Calculated properties

When ZrNbMo4 [#123] is calculated with r²SCAN, the crystallographic density D_x is 9.27 g/cc, the E_compound − E_competing phases is 46 meV atom⁻¹, the atomisation energy per atom is 5.85 eV atom⁻¹ and the DOS at E_F is 0.52 per eV per atom.
When Ni3Ga3Si4 [Im-3m] is calculated with r²SCAN, the crystallographic density D_x is 6.12 g/cc, the atomisation energy per atom is 4.37 eV atom⁻¹ and the DOS at E_F is 0.159 per eV per atom.
When NaPF6 (Fm-3m) is measured, the density is 2.369 g/cm³ (298 K). When sodium hexafluorophosphate [#225] is calculated with r²SCAN, the crystallographic density D_x is 2.39 g/cc, the E_compound − E_competing phases is 8 meV atom⁻¹ and the atomisation energy per atom is 4.17 eV atom⁻¹.
We ran r2SCAN+rVV10 on SnCl3 [#146] and found that its crystallographic density D_x is 3.28 g/cc, its E_compound − E_competing phases is -6 meV atom⁻¹ and its atomisation energy per atom is 3.05 eV atom⁻¹.
When Tl6TeI4 [#128] is calculated with r²SCAN, the crystallographic density D_x is 7.07 g/cc, the E_compound − E_competing phases is 7 meV atom⁻¹ and the atomisation energy per atom is 2.45 eV atom⁻¹.
When Sn4As3 [R-3m] is calculated with r2SCAN+rVV10, the crystallographic density D_x is 6.66 g/cc, the E_compound − E_competing phases is -11 meV atom⁻¹, the atomisation energy per atom is 3.38 eV atom⁻¹ and the DOS at E_F is 0.26 per eV per atom.
We ran r2SCAN+rVV10 on Cs2TeSe2 [#44] and found that its crystallographic density D_x is 4.94 g/cc, its E_compound − E_competing phases is 21 meV atom⁻¹ and its atomisation energy per atom is 2.91 eV atom⁻¹.
As measured, TeO2 (P41212) has a cohesive energy of 3.57 eV per atom (heats of formation). As measured, TeO2 (paratellurite, P41212) has a density of 5.9 g/cm³ (single crystal, 293 K). We ran r²SCAN on tellurium(IV) oxide [#43] and found that its crystallographic density D_x is 5.53 g/cc and its atomisation energy per atom is 3.69 eV atom⁻¹.
When La2GeI2 [P-3m1] is calculated with r2SCAN+D4, the crystallographic density D_x is 5.24 g/cc and the E_compound − E_competing phases is -19 meV atom⁻¹.
We ran r2SCAN+D4 on PSCl [#64] and found that its crystallographic density D_x is 1.90 g/cc and its E_compound − E_competing phases is 50 meV atom⁻¹.
We ran r2SCAN+D4 on AsNTeO7 [#143] and found that its crystallographic density D_x is 4.03 g/cc.
In experiments on PtGeSe (Pca21), the density is 10.52 g/cm³ (orthorhombic, X-ray density). When PtGeSe [#29] is calculated with r²SCAN, the crystallographic density D_x is 10.33 g/cc and the E_compound − E_competing phases is -187 meV atom⁻¹.